Computed values

r2SCAN predicts that Ag2PdF5 (space group C2/c) has an avg. Bader vol. (Ag) of 18.8 Å³, an avg. Bader vol. (Pd) of 12.2 Å³ and an avg. Bader vol. (F) of 12.9 Å³.